Computed values

formula; symmetry; method; result
trigonal EuRuTeO6; P-31c, trigonal; r²SCAN; "shortest Te–O distance 1.95 Å; shortest Ru–O distance 2.01 Å; shortest Eu–O distance 2.43 Å"
SbF3; C2/m; r2SCAN+rVV10; shortest Sb–F distance 1.94 Å
monoclinic PdSiTe4; C2/m, monoclinic; r2SCAN+rVV10; "Pd 4d PDOS at EF (states/eV/Pd atom) 0.16; Si 3p PDOS at EF (states/eV/Si atom) 0.032; Te 5s PDOS at EF (states/eV/Te atom) 0.007; Te 5p PDOS at EF (states/eV/Te atom) 0.17"
tetragonal CaPdAuGa2; P4/nmm, tetragonal; r²SCAN; "absolute value of eQV_zz/h at the palladium nucleus 46.1 MHz; highest-frequency Pd NQR line 13.8 MHz"
orthorhombic CaZn2In; Pmma, orthorhombic; r²SCAN; "mean Bader charge on calcium atoms 1.33 e; mean Bader charge on zinc atoms -0.31 e; mean Bader charge on indium atoms -0.70 e"
monoclinic La3Ga5NbO14; C2, monoclinic; r²SCAN; "EFG tensor eigenvalue Vzz for Nb -7.51 ×10²¹ V/m²; EFG asymmetry parameter η at the Nb site 0.82; absolute value of eQV_zz/h at the niobium nucleus 58.1 MHz; highest-frequency Nb NQR line 9.14 MHz"
rhombohedral KBi2SbO6; R3, rhombohedral; r²SCAN; me* 1.30 m_e
Hf3Pd2Pt; P21/m; r²SCAN; "Hf 5d PDOS at EF (states/eV/Hf atom) 0.80; Pd 4d PDOS at EF (states/eV/Pd atom) 0.13; Pt 5d PDOS at EF (states/eV/Pt atom) 0.12"